At the r2SCAN level, NaCuFe2Se3S [Cm] shows a formation energy of -0.59 eV/atom.
According to r2SCAN+rVV10, Ba2CdSb2 [Ibam] has a formation energy of -1.07 eV/atom.
At the r2SCAN level, URuSb2 [P4/nmm] shows a formation energy of -0.52 eV/atom.
According to r2SCAN, Th6InAlC2 [Fm-3m] has a formation energy of -0.33 eV/atom.
At the r2SCAN level, Cs2ScGaF6 [Pm] shows a formation energy of -3.26 eV/atom.
At the PBE level, CrTiO3F [Cc] shows a formation energy of -2.66 eV/atom.
At the r2SCAN+rVV10 level, K2W3Mo3Te6 [Pm] (spin-paired calculation) shows a formation energy of -0.38 eV/atom.
According to PBE, CsAlSeI2 [Immm] has a formation energy of -1.12 eV/atom.